Q: What does G₀W₀@r2SCAN give for pyrite-type SiN2?
A: The calculated lowest direct G₀W₀ quasiparticle gap including SOC is 7.88 eV and the calculated Eg,dir − Eg (G0W0+SOC) is 0.62 eV.

Q: What does G₀W₀@r2SCAN (with r2SCAN's spin-orbit coupling added) give for CsK2LuNb2O8 [P-3]?
A: The calculated lowest direct G₀W₀ quasiparticle gap including SOC is 6.88 eV and the calculated Eg,dir − Eg (G0W0+SOC) is 0.04 eV.

Task: estimate the G₀W₀@r2SCAN (with r2SCAN's spin-orbit coupling added) result for BeGa2SiAs4 [I-4].
Answer: calculated lowest direct G₀W₀ quasiparticle gap including SOC 1.95 eV and calculated Eg,dir − Eg (G0W0+SOC) 0.14 eV

Task: estimate the G₀W₀@r2SCAN (with r2SCAN's spin-orbit coupling added) result for Ba(BF4)2 [P-4n2].
Answer: calculated lowest direct G₀W₀ quasiparticle gap including SOC 13.36 eV and calculated Eg,dir − Eg (G0W0+SOC) 0.03 eV

Task: estimate the G₀W₀@r2SCAN (with r2SCAN's spin-orbit coupling added) result for RbBeNbO4 [P31c].
Answer: calculated lowest direct G₀W₀ quasiparticle gap including SOC 6.91 eV and calculated Eg,dir − Eg (G0W0+SOC) 0.00 eV

Task: estimate the G₀W₀@r2SCAN (with r2SCAN's spin-orbit coupling added) result for rhombohedral indium sesquioxide.
Answer: calculated lowest direct G₀W₀ quasiparticle gap including SOC 3.03 eV and calculated Eg,dir − Eg (G0W0+SOC) 0.04 eV

Task: estimate the G₀W₀@r2SCAN (with r2SCAN's spin-orbit coupling added) result for CsK3Ge9 [I4mm].
Answer: calculated lowest direct G₀W₀ quasiparticle gap including SOC 2.20 eV and calculated Eg,dir − Eg (G0W0+SOC) 0.14 eV